Calculated properties

## cubic yttrium(III) oxide (Ia-3, no. 206), F replacing O next to F replacing O, lowest-energy configuration for each charge state
HSE06 results
remark: the supercell may bias an open shell's anisotropy; not checked against measurements
hydrostatic strain-induced shift in formation energy for charge state q = -1 at ΔV/V = -1.5%, with E_F at the valence band maximum: 144 meV
hydrostatic strain-induced shift in formation energy for charge state q = -1 at ΔV/V = +1.5%, with E_F at the valence band maximum: -145 meV
formation energy shift for q = -1 at E_F = E_V under -2% in-plane biaxial strain on (001), energetically preferred orientation: 136 meV
formation energy shift for q = -1 at E_F = E_V under +2% in-plane biaxial strain on (001), energetically preferred orientation: -251 meV
change in defect formation energy at -1% strain under uniaxial stress along [110] for charge state -1, most favorable orientation, Fermi level at the VBM: 13 meV
change in defect formation energy at +1% strain under uniaxial stress along [110] for charge state -1, most favorable orientation, Fermi level at the VBM: -62 meV